DFT results

## Sb(0001) on La2SiO5(100) (X1 oxyorthosilicate structure)
r2SCAN+rVV10 results
spacing: 2.79 Å

## CuAu(101)/SnO2(101) (rutile type)
r2SCAN+rVV10 results
spacing: 1.71 Å

## W(110) on Li2O(111) (antifluorite structure)
r2SCAN+rVV10 results
spacing: 2.73 Å

## Ru(0001)/Ga2O3(01−12) (corundum structure)
r2SCAN+rVV10 results
spacing: 2.02 Å